Calculated properties

r2SCAN+rVV10 predicts that the reaction Ru(EtCp)(dmpd) → Ru(EtCp)* + dmpd* (Ru(EtCp)(dmpd) = (2,4-dimethylpentadienyl)(ethylcyclopentadienyl)ruthenium) at a full inhibitor layer of acetic acid (bound by AcOH → C2H3O2* + ½ H2; 5.6 per nm²) on clean TiN(100) surface (lateral cell area: 1.78 nm²) (remark: not checked against measurements; from a constrained structure, not a true saddle; its electronic state is in doubt) has an activation energy E_a referenced to the adsorbed state of 7.20 eV.

HSE06-D3(BJ)//r2SCAN+rVV10 with a CCSD(T) cluster correction gives the etch step (*Si)GeCl3 + Cl(g) → *Si• + GeCl4(g) (Cl• breaking the last Ge-Si back bond, from the Ge side; once the site has reacted with 2 Cl2; Ge in place of the reacting Si atom) on Si(100)-(2×1) slab fully Cl-capped at the dimers, one Cl per dimer atom (lateral cell area of 1.18 nm²) (remark: this method missed its lab check on barriers; a lower path may exist; includes the strain of a crowded layer; semilocal DFT tends to lower or remove radicals' barriers) an activation energy E_a, referenced to the adsorbed state of 0.57 eV.

HSE06-D3(BJ)//r2SCAN+rVV10 predicts that the etch step (*N)SnF3 + H2O(g) → *NH + SnF3(OH)(g) (H2O breaking the last Sn-N back bond; once the site has reacted with 2 HF; Sn in place of the reacting Si atom; the site also has a dative bond to *NH; the site also has a dative bond to *NH2) on β-Si3N4(0001) with surface group densities of 6.0 nm⁻² for NH2 and 6.0 nm⁻² for NH (periodic slab with a lateral area of 1.50 nm²) (remark: r2SCAN+rVV10 missed its lab check on barriers) has a forward barrier from the adsorbed state of 1.54 eV, a TS energy relative to isolated reactants of 1.01 eV, a reverse activation barrier with respect to the adsorbed final state of 1.84 eV and an overall activation energy (maximum energy rise from any state to any later state, desorption included) of 2.48 eV.

HSE06-D3(BJ)//r2SCAN+rVV10 predicts that the reaction O-H* + O-SiMe2(NMe2)* → (O)2SiMe2* + HNMe2 (later ligand exchange; following O-H* + SiMe2(NMe2)2 → O-SiMe2(NMe2)* + HNMe2; the grafted Si is bonded to one O of the surface) on amorphous SiO2 with 4.1 OH/nm² (1.45 nm² slab cell) (remark: r2SCAN+rVV10 missed its lab check on barriers; a lower path may exist; one patch of a glass that a learned potential made) has an activation energy of 0.92 eV and an E_b,rev referenced to the adsorbed products of 1.00 eV.

HSE06-D3(BJ)//r2SCAN+rVV10 with a CCSD(T) cluster correction predicts that the reaction AsH3(g) → AsH2* + H* (dissociative adsorption) at two bonded surface atoms (bare Ge and bare Ge) on otherwise hydrogen-covered silicon (110) surface (1.25 nm² slab cell) (remark: r2SCAN+rVV10 missed its lab check on barriers) has an E_a (relative to the adsorbed state) of 0.78 eV, an E_TS relative to separated reactants of 0.05 eV and a reverse barrier of 2.09 eV.

PBE0-D3(BJ) on r2SCAN+rVV10 geometries predicts that the reaction Si-C + H2S → Si-SH + H-C of one molecule with one Si-C bond in amorphous SiCN:H with a hydrogen content of 39 at.% (simulation cell Si36N22C28H54) (at the bond with the most stable TS found) (remark: barely checked against measurements; the glass is a bond-switching model; probably about 0.2 eV too low, to judge by coupled cluster on molecules; a higher saddle may lie on the way) has an E_act with respect to the molecule's most favorable state next to the bond of 1.12 eV.

r2SCAN on r2SCAN+rVV10 geometries gives the reaction B-O + NH3 → B-NH2 + H-O of one molecule with one B-O bond in BPSG (Si28B6P4O75 model, Si:B:P = 14:3:2) (at a representative 1.35 Å B–O bond, attacked B coordinated by 3 O, leaving O by 1 B and 1 Si, B–O–Si angle 149°) (remark: barely checked against measurements; the glass is a bond-switching model; other bonds change too; probably about 0.2 eV too low, to judge by coupled cluster on molecules; includes the molecule's move from another atom, where it may react more easily) an E_act with respect to the molecule's most favorable state next to the bond of 1.76 eV.

optB88-vdW//r2SCAN+rVV10 gives the reaction Ru(EtCp)2 → Ru(EtCp)* + EtCp* (Ru(EtCp)2 = bis(ethylcyclopentadienyl)ruthenium) on clean (111) facet of Cu (lateral cell area: 0.88 nm²) (remark: r2SCAN+rVV10 missed its lab check on barriers; from a constrained structure, not a true saddle) an activation energy E_a referenced to the adsorbed state of 0.93 eV and an E_TS relative to the separated reactants of -0.23 eV.

RPBE//r2SCAN+rVV10 predicts that the etch step *Ru + *Cl → RuCl(g) (the Ru is an adatom, and takes Cl from the terrace) on Ru(0001) with 1.0 Cl per nm² on its terrace (1.01 nm² cell) (remark: not checked against measurements; a structure isn't fully relaxed) has an activation energy of 0.41 eV.

r2SCAN+rVV10 gives the reaction GeH2(g) + H* → GeH3* (insertion in a surface bond) at a surface Ge atom on hydrogen-terminated Ge(001)-2×1 surface (2.56 nm² slab cell) (remark: not checked against measurements; no saddle was found; the barrier from the intact adsorbed state is unknown) an E_a (relative to the path's starting point) of 0.00 eV.

rev-vdW-DF2//r2SCAN+rVV10 gives the reaction O-H* + SiMe3(NMe2) → O-SiMe3* + HNMe2 (first ligand exchange) on amorphous HfO2 with 6.7 OH per nm² (1.19 nm² cell) (remark: r2SCAN+rVV10 missed its lab check on barriers; one patch of a glass that a learned potential made; the saddle covers only part of the step) an E_a (relative to the adsorbed state) of 0.94 eV, an E_TS relative to separated reactants of -0.01 eV, an E_b,rev referenced to the adsorbed products of 1.23 eV and an overall activation energy, largest rise from any state to a later one, with desorption included of 0.94 eV.

r2SCAN+rVV10 predicts that the etch step (*NH)(*O)SiF2 + HCl(g) → (*O)SiClF2···*NH2 (HCl adding across the Si-N back bond; once the site has reacted with 1 HF) on amorphous Si2N2O with 1.7 × 10¹⁴ NH2/cm², 3.4 × 10¹⁴ OH/cm² and 3.4 × 10¹⁴ NH/cm² (Si site with initial bond lengths Si–F 1.58 and 1.60 Å, Si–O 1.62 Å, Si–N 1.68 Å, 1.18 nm² cell) (remark: this method missed its lab check on barriers; a higher saddle may lie on the way; a lower path may exist; its edge-sharing tetrahedra may be unusually reactive; one patch of a glass that a learned potential made; one site of one small amorphous model; other bonds change too; the saddle covers only a later part of the step; the surface is metastable, as it has a lower form) has a ΔE‡ relative to the initial state of the path of 0.69 eV and a TS energy relative to isolated reactants of -0.14 eV.

r2SCAN+rVV10 gives the reaction Mo(CO)5* + H2 → Mo(CO)4(H2)* + CO on hydroxylated monoclinic ZrO2(-111), with 4.5 bridging OH per nm², carrying the product of Mo(CO)6 → Mo(CO)5* + CO (lateral cell area: 1.33 nm²) (remark: not checked against measurements; the ligand could probably leave far faster unaided) an activation energy E_a referenced to the adsorbed state of 1.18 eV and an E_TS relative to the separated reactants of 0.97 eV.

ωB97M-V//r2SCAN+rVV10 gives the reaction NH3(g) → NH2* + H* (dissociative adsorption; NH2 goes to the Si atom and H to the C atom) at an atom of a step's edge and a top atom bonded to it (bare Si and bare C) on otherwise H-covered 4H-SiC(000-1) with bilayer steps (2.62 nm² cell) (remark: r2SCAN+rVV10 missed its lab check on barriers) an E_a (relative to the adsorbed state) of 0.66 eV, an E_TS relative to separated reactants of -0.83 eV and a reverse barrier of 2.60 eV.

r2SCAN+rVV10 predicts that the reaction Hf(NMe2)4 → Hf(NMe2)3* + NMe2* (Hf(NMe2)4 = tetrakis(dimethylamido)hafnium) on bare WC(0001), ending in W (0.88 nm² cell) (remark: this method missed its lab check on barriers; crowded by its periodic images) has an activation energy E_a referenced to the adsorbed state of 0.94 eV and an E_TS relative to the separated reactants of -3.04 eV.

r2SCAN+rVV10 predicts that the etch step HBr(g) → Br (on 1 Ga) + H (on 1 O) (HBr splitting its H-Br bond, starting over Zn and O) on amorphous InGaZnO4 with an OH coverage of 6.9 nm⁻² (lateral cell area of 1.16 nm²) (remark: not checked against measurements; no saddle was found; one patch of a glass that a learned potential made; the surface is metastable, as it has a lower form) has an activation barrier from the start of the path of 0.00 eV.